DFT results

| crystal | space group | observed | theory | remark | ΔHf [eV atom⁻¹] |
|---|---|---|---|---|---|
| SrN6 | No. 11 | SrN6 (Fddd): formation enthalpy 8.8 kJ/mol (298 K) | PBEsol+D3 | - | -0.45 |
| BaSrMg2Ag2 | No. 65 | - | PET-MAD-S 1.6 (machine-learned potential) | - | -0.22 |
| Mg5BeNiSe8 | No. 71 | - | r²SCAN | - | -1.01 |
| η-Cu2In | P63/mmc | formation enthalpy -24 kJ/mol (η) | rVV10 | doubtful: it includes the strain energy of another functional's geometry | 0.12 |